Simulation summary

1. GaAs (space group F-43m) doped with 3.4×10²⁰ cm⁻³ S occupying 1.56% of the As sublattice, neutral dopants on a regular lattice, r2SCAN cell of the dopant-free crystal, SOC off: LAK on r2SCAN geometries (remark: the same calculation in HSE06 missed its lab check) computed band-gap change ΔE_g for jellium electron doping of the pure host to the same carrier concentration -0.004 eV
2. H-covered Si(001)-2×1, strained by +1.5% in its plane, reaction H* + H* → H2(g) (recombinative desorption; both atoms leave one Si atom) with both atoms from the first of two neighbouring top atoms that aren't dimerised (SiH-H and SiH-H), slab model with a 2.44 nm² lateral cell: ωB97M-V//r2SCAN+rVV10 (remark: r2SCAN+rVV10 missed its lab check on barriers; includes a rearrangement after desorption) overall barrier height, largest energy difference between any state and a later, higher one, counting desorption 2.05 eV
3. dissociation of cyclo[CH2CH2CH2CHCH2CH2CHCH]* into COD* and H* on the Ir(111) surface, cod: 1,5-cyclooctadiene: r2SCAN+rVV10//rev-vdW-DF2 (remark: not checked against measurements) energy of reaction with all species adsorbed separately -0.11 eV
4. CCO adsorbed on Ru(0001): RPBE//rev-vdW-DF2 (remark: the same calculation in rev-vdW-DF2 missed its lab check) energy of formation from CH4(g), H2O(g) and H2(g) 3.12 eV
5. cleavage of the CHF2CH–H bond in gas-phase CHF2CH2, parent molecule: 2,2-difluoroethyl radical: B2GP-PLYP-D3(BJ)//ωB97X-D3(BJ) (remark: not checked against measurements) BDE(0 K) 4.68 eV
6. polar orthorhombic (Pca21) ZrO2 with Y on 12.5% of the cation sites and W on 6.25% of the cation sites, stress-free, one quasi-random Zr26Y4W2O64 cell, single domain, axis 1 the long one and 3 along the polarization as counted from fluorite: DFT-LDA (remark: not checked against measurements) stiffness coefficient C11 353 GPa, stiffness coefficient C22 360 GPa, stiffness coefficient C33 349 GPa, stiffness coefficient C23 124 GPa, stiffness coefficient C13 115 GPa, stiffness coefficient C12 143 GPa
7. single molybdenum adatom on Cu(111) whose surface layer is a quarter Pt: DFT (PBEsol) (remark: the same calculation in r2SCAN+rVV10 missed its lab check on metal adatoms; the added element's arrangement is assumed) E_ads (vs. isolated atom, negative = bound) -3.120 eV
8. wurtzite AlN alloyed with In at 41.7% of the cation sites, zero pressure, one Al28In20N48 SQS: DFT (PBEsol) (remark: the same calculation in r2SCAN+rVV10 missed its lab check) ε_∞ perpendicular to c 5.76, ε∞ (E ∥ c) 6.06
9. gas-phase reaction AlMe3(PH3) → AlMe3 + PH3: a collision-limit estimate on ωB97M-V//PBE0-D3(BJ) (remark: not checked against measurements; at the collision or kT/h limit) log10 k_∞ (s⁻¹), upper bound, 200 °C 13.0, log10 k_∞ (s⁻¹), upper bound, 300 °C 13.1
10. clean NiSi(010) surface (indexed in Pnma with b as the shortest axis), C atom (bonded to 3 H and Al) of intact adsorbed AlMe2Cl, θ = 0.89 nm⁻²: r2SCAN on r2SCAN+rVV10 geometries (remark: the thin slab distorts; the surface is metastable, as it has a lower form; at best metastable, as a reacted form is lower) ground-state q_Bader(C) -0.74 e, final-state Bader charge of C, including the core-hole charge -1.38 e, Bader electrons gained by the adsorbate upon core-hole creation (overestimates the charge transfer) 0.46
11. gas-phase reaction SiH2Cl2 + HF → SiH2FCl + HCl: r2SCAN-D4//PBE0-D3(BJ) (remark: not checked against measurements; the barrier from the reactants' complex may be much higher) single-step enthalpy of the transition state relative to separated reactants at 298 K 88.4 kJ mol⁻¹
12. Ta in place of one Al atom 1.1 Å below the Al-terminated Al3Ti(110) surface: RPBE on rescaled rev-vdW-DF2 geometries (remark: the same calculation in rev-vdW-DF2 missed its lab check on pure metals) Ta-for-Al substitution energy vs. solid tantalum and aluminum 0.61 eV, E_seg (vs. equivalent site 4.0 Å deep, negative when this site is preferred) 0.02 eV
13. reaction SiHI3* → SiHI2* + I* on Si-terminated ZrSi2(021) (axes c < a < b): harmonic transition-state theory on optB88-vdW//rev-vdW-DF2 (remark: the same calculation in rev-vdW-DF2 missed its lab check on barriers; no saddle, as the path falls straight to the products) log10(k_1/s⁻¹), forward step, T = 200 °C 11.5, log10(k_1/s⁻¹), forward step, T = 300 °C 11.7, log10(k_1/s⁻¹), forward step, T = 400 °C 11.8, log10(k_rev/s⁻¹) at 300 °C, per site at unit coverages -3.2, common logarithm of the reaction probability per molecule striking the surface from the gas at 300 °C 0.0
14. the gas-phase dissociative ionization e⁻ + Mo(tBu)F5 → MoF5 + tBu⁺ + 2 e⁻: PBE0-D3(BJ)//ωB97X-D3(BJ) (remark: not checked against measurements) reaction threshold energy from thermochemistry at 0 K 7.60 eV
15. wurtzite-structure AlN containing 8.33 at.% magnesium and 8.33 at.% silicon relative to total cations, zero stress, one Al40Mg4Si4N48 SQS supercell, coherent switching path through the planar layered-hexagonal structure: HSE06 on r2SCAN+rVV10 geometries (remark: not checked against measurements) switching barrier E_b 217.8 meV per formula unit
16. single gas-phase pair of neutral H and Ba atoms, lowest electronic state found, unrestricted calculation: scalar-relativistic r2SCAN mean-square total spin ⟨S²⟩ at a distance of 1.2 Å 0.75, mean-square total spin ⟨S²⟩ at a distance of 1.3 Å 0.75, mean-square total spin ⟨S²⟩ at a distance of 1.4 Å 0.75, mean-square total spin ⟨S²⟩ at a distance of 1.5 Å 0.75, mean-square total spin ⟨S²⟩ at a distance of 1.6 Å 0.75, mean-square total spin ⟨S²⟩ at a distance of 1.8 Å 0.75
17. an O vacancy holding one H in amorphous Ga-Zn oxide (Ga:Zn = 2:1), charge +1, with H bonded to Ga at 1.57 Å, Zn at 1.88 Å, and 2.61 Å from the nearest O: r2SCAN meta-GGA (remark: a learned potential made the glass; this method's wavenumbers just missed their lab check) ω_max of H (harmonic) 1891 cm⁻¹, Bader charge of the hydrogen atom -0.42 e
18. tetragonal ZrO2, Mn interstitial defect (Mn_{i}): r2SCAN with HSE06 band edges (remark: a lower state may be missing; less sure for a partly filled d or f shell; the host's gap may be too narrow) transition level ε(+3/+2) measured from the VBM 3.26 eV, transition level ε(+3/+2) measured down from the CBM 2.45 eV, transition level ε(+2/+1) measured from the VBM 3.89 eV, transition level ε(+2/+1) measured down from the CBM 1.82 eV, transition level ε(+1/0) measured from the VBM 4.22 eV, transition level ε(+1/0) measured down from the CBM 1.49 eV
19. zinc-blende InP, diffusion of interstitial Sn, path: the lowest for long-range travel, charge +2: r2SCAN meta-GGA (remark: a rival form or path lies close; this method missed its lab check) lowest principal value of the elastic dipole difference, saddle point minus orientation-averaged ground state (positive = expansive) -6.4 eV, middle eigenvalue of ΔP = P_saddle − ⟨P_ground state⟩, with ⟨ ⟩ the average over orientations (positive for lattice expansion) -4.5 eV, largest eigenvalue of ΔP_ij = P_ij(saddle) − ⟨P_ij(ground state)⟩ averaged over orientations (positive for lattice expansion) 9.9 eV
20. amorphous Si3N4 with 4.3 NH2 and 4.3 NH per nm², reaction N-H* + HfCl4 → N-HfCl3* + HCl at a full inhibitor layer of butyltrihydroxysilane (bound by Si(nBu)(OH)3 + NH2* → SiC4H11O3* + NH3; 3.4 per nm²), less one molecule per cell,, 1.16 nm² cell: optB88-vdW//r2SCAN+rVV10 (remark: not checked against measurements; an unconfirmed saddle; its edge-sharing tetrahedra may be unusually reactive; one patch of a glass that a learned potential made; the reference layer relaxed to a lower form; the slab has a lower form) transition-state energy relative to the separated reactants -0.03 eV, surface reaction barrier starting from the adsorbed state 1.71 eV, TS energy on the inhibited surface relative to that on the uninhibited surface, each at its best site 1.20 eV
21. the reaction Ti(CH3)(NH2)Cl3* → Ti(CH3)Cl3* + NH2* on N/Ti-terminated TiN(100): harmonic transition-state theory on r2SCAN+rVV10//rev-vdW-DF2 (remark: the same calculation in rev-vdW-DF2 missed its lab check on barriers) log10(k_1/s⁻¹), forward step, T = 200 °C -0.7, log10(k_1/s⁻¹), forward step, T = 300 °C 1.6, log10(k_1/s⁻¹), forward step, T = 400 °C 3.2, log10(k_rev/s⁻¹) at 300 °C, per site at unit coverages 3.0
22. reaction C2H4* → 2 CH2* on Al-terminated γ-TiAl(110): RPBE//rev-vdW-DF2 (remark: not checked against measurements) energy of reaction with all species adsorbed separately -0.92 eV
23. amorphous Ta2O5 film surface with an areal OH density of 4.7/nm², reaction [C5H7O2]* + Hf(NMe2)4 → NMe2* + [C5H7O2]Hf(NMe2)3* (Hf(NMe2)4 = tetrakis(dimethylamido)hafnium) at a full inhibitor layer of acetylacetone (enol) (bound by Hacac + OH* → C5H7O2* + H2O; 3.1 per nm²), 1.27 nm² of surface per supercell: HSE06-D3(BJ)//r2SCAN+rVV10 (remark: not checked against measurements; an unconfirmed saddle; one patch of a glass that a learned potential made; the slab has a lower form) transition-state energy relative to the separated reactants 0.91 eV, surface reaction barrier starting from the adsorbed state 1.80 eV
24. 4H-SiC (P63mc), F on C's site next to N on C's site, 4H polytype, charge -1, spin 1/2, on the hexagonal site of C and the quasi-cubic site of C, about C1 symmetry, nucleus: C with 4 Si at 1.88 to 1.93 Å, 1.93 Å from the atom with the most spin: DD-PBE0 on HSE06 geometries carbon-13 contact hyperfine coupling 24.2 MHz, anisotropic ¹³C HFC A_aniso (A∥ = A_iso + 2A_aniso) 2.80 MHz, N↑ − N↓ in the atom's Voronoi cell 0.039 electrons